DFT results

formula, system, functional, remark, Hf Bader charge (ground state) [e], "Bader charge on core-ionised Hf, counting the hole's positive charge [e]"
bare monoclinic-phase HfO2 (001) substrate, "surface Hf atom (bonded to 4 O, and to C of the adsorbate; 0.8 Å below the adsorbate-free surface's top heavy atom) beside reacted AlMe3 (split into C2H6Al (on Hf and O) and CH3 (on Hf)), coverage 0.95 × 10¹⁴ cm⁻²", r²SCAN on r²SCAN+rVV10 geometries, "the surface is metastable, as it has a lower form; other products may be lower", 2.50, 2.59